Simulation summary

crystal & space group & case & functional & electronic DOS in a window of about ±0.2 eV centered on the Fermi energy [states/eV per atom] & spin polarisation in the vicinity of the Fermi level [%] & highest spin magnetic moment among all atomic sites [μ_B] \\
\hline
(100)-oriented NiFe surface & C2/m & 16.5-Å-thick slab & r²SCAN & 0.839 & -63.15 & 3.108 \\